{"compound": "Ta₂ZrHfSi₂", "space_group": "I4mm, tetragonal", "method": "DFT-LDA", "near-Fermi-level density of states (DOS, window half-width ≈ 0.2 eV) [states/eV per atom]": 0.476}